Cs₂LiFeCl₆ in Fm3̄m was studied in SevenNet-l3i5 (machine-learned potential) (remark: not the ground state), where its bulk elastic modulus equals 25 GPa.
Within vdW-DF3-opt1, LaPdAl₅ in P4/mmm is found to have a bulk elastic modulus of 82 GPa.
Pb₃Mg₂Se₅ in R3̄m was studied in MACE-MPA-0 (machine-learned potential), where its bulk elastic modulus equals 50 GPa.
La2NiPtGa4Al8 in I4/mmm was studied in GGA-PBEsol, where its bulk elastic modulus equals 99 GPa.
Within GGA-PBEsol, W₂IrPtNi₂ in P4mm (with the lattice vectors of W₂CoPtNi₂) is found to have a bulk elastic modulus of 368 GPa.
LaIrSiP in P4/nmm was studied in r²SCAN, where its bulk elastic modulus equals 115 GPa.
Ca₂LaPO₆ in P2₁/c was studied in MACE-MPA-0 (machine-learned potential), where its bulk elastic modulus equals 131 GPa.
Mn₃Co₂PtNi₂ in Fmmm was studied in GGA-PBEsol (remark: doubtful), where its bulk elastic modulus equals 214 GPa.